Rh3Sn7 (space group #229) was studied in OFR2, where its density of states within about 0.4 eV of the Fermi energy equals 0.392 states/eV per atom.
Sr2Pt3AgSn4 (space group #115) was studied in HISS, where its density of states within about 0.4 eV of the Fermi energy equals 0.349 states/eV per atom.
A substitutional Al impurity at the Si site (Al(Si)) in NiSi (nickel monosilicide) (space group #59) (x_Al = 25%) was studied in DFT-LDA, where its density of states within about 0.4 eV of the Fermi energy equals 0.204 states/eV per atom.
Within HSE06 hybrid DFT, Hf3Zr4TaN8 (space group #166) is found to have a density of states within about 0.4 eV of the Fermi energy of 0.275 states/eV per atom.
Within HSEsol, VIr3 (space group #221) is found to have a density of states within about 0.4 eV of the Fermi energy of 0.355 states/eV per atom.
Within DFT (PBEsol), Si2C (disilicon carbide) (space group #10) is found to have a density of states within about 0.4 eV of the Fermi energy of 0.121 states/eV per atom.
A neutral La vacancy (V(La)) in La3ZrSb5 (space group #193) (cell size N_atoms = 36) was studied in DFT-LDA, where its density of states within about 0.4 eV of the Fermi energy equals 0.456 states/eV per atom.
A substitutional Zn impurity at the Fe site (Zn(Fe)) in WFeCo2 (space group #123) (1-in-8 replacement) was studied in HSE06 hybrid DFT, where its density of states within about 0.4 eV of the Fermi energy equals 0.280 states/eV per atom.
MgZrAu6 (space group #12) was studied in optPBE-vdW, where its density of states within about 0.4 eV of the Fermi energy equals 0.390 states/eV per atom.
Within r2SCAN meta-GGA, a neutral Pt vacancy (V(Pt)) in Fe3PtPd2 (space group #65) (cell size N_atoms = 36) is found to have a density of states within about 0.4 eV of the Fermi energy of 0.623 states/eV per atom, a DOS spin polarization near EF of -57.60 %, a total spin moment ms of the cell of 62.28 Bohr magnetons and a maximum spin magnetic moment on a single atom of 3.212 Bohr magnetons.
Within OFR2, a neutral Ni vacancy (site 2 of 5) in Ni8Ge3Si (space group Imm2) (36-atom cell) is found to have a density of states within about 0.4 eV of the Fermi energy of 0.555 states/eV per atom.
Within revTPSS, HfTaAl4 (space group #216) is found to have a density of states within about 0.4 eV of the Fermi energy of 0.461 states/eV per atom.
Within DFT (PBEsol), a neutral Ni antisite on the Fe site (Ni(Fe)) (next to 5 Ni and 7 Pt) in Fe3Pt4PdNi4 (space group #6) (cell size N_atoms = 24) is found to have a density of states within about 0.4 eV of the Fermi energy of 1.022 states/eV per atom, a DOS spin polarization near EF of -38.52 %, a total spin moment ms of the cell of 24.34 Bohr magnetons and a maximum spin magnetic moment on a single atom of 3.104 Bohr magnetons.
Within r2SCAN+SOC, a substitutional Ag impurity at the Pd site (Ag(Pd)) (5-fold site) in La2Pd3InSi4 (space group #115) (1-in-12 replacement) is found to have a density of states within about 0.4 eV of the Fermi energy of 0.316 states/eV per atom.
MgAg11Bi4Se16 (space group I-4m2) was studied in SG4, where its density of states within about 0.4 eV of the Fermi energy equals 0.559 states/eV per atom.
Y4In2O (space group #11) was studied in MS-B86bl, where its density of states within about 0.4 eV of the Fermi energy equals 0.609 states/eV per atom.
Within r2SCAN meta-GGA, a neutral Ge vacancy (V(Ge)) in Cu2HgGeSe2Te2 (space group #42) (cell size N_atoms = 32) is found to have a density of states within about 0.4 eV of the Fermi energy of 0.462 states/eV per atom.
Within optB88-vdW, a substitutional Cu impurity at the Ir site (Cu(Ir)) (site 1 of 3) in La2ScIr4Sb3 (space group #21) (1-in-12 replacement) is found to have a density of states within about 0.4 eV of the Fermi energy of 0.611 states/eV per atom.
Within DFT (PBEsol), Fe8CoNi (space group P3m1) is found to have a density of states within about 0.4 eV of the Fermi energy of 1.307 states/eV per atom, a DOS spin polarization near EF of -1.66 % and a maximum spin magnetic moment on a single atom of 1.384 Bohr magnetons.
Within TM, Sc4Sb3Te (space group #65) is found to have a density of states within about 0.4 eV of the Fermi energy of 0.347 states/eV per atom.
CoSi4 (space group I4/mmm) was studied in r2SCAN meta-GGA, where its density of states within about 0.4 eV of the Fermi energy equals 0.245 states/eV per atom.
A substitutional Te impurity at the Cl site (Te(Cl)) in Cs2NaVCl6 (space group #225) (x_Te = 16.7%) was studied in MS-PBEl, where its density of states within about 0.4 eV of the Fermi energy equals 0.107 states/eV per atom, its DOS spin polarization near EF equals 96.85 %, its total spin moment ms of the cell equals 1 Bohr magnetons and its maximum spin magnetic moment on a single atom equals 1.802 Bohr magnetons.
Within AM05, a neutral Nb-on-Ti antisite in TiNb3CN3 (space group Pm-3m) (32-atom cell) is found to have a density of states within about 0.4 eV of the Fermi energy of 0.460 states/eV per atom.
Within DFT (PBEsol), a substitutional Ni impurity at the Al site (Ni(Al)) (12-fold site) in NpAl4 (space group #15) (1-in-24 replacement) (remark: not the ground state) is found to have a density of states within about 0.4 eV of the Fermi energy of 1.480 states/eV per atom, a DOS spin polarization near EF of 66.75 % and a maximum spin magnetic moment on a single atom of 3.411 Bohr magnetons.